First-principles data

[r²SCAN+rVV10] SnGeAs4Te8 (C2/m): GeAs2Te4–SnAs2Te4 mixing energy (R-3m endmembers as reference) = 3.831 meV/atom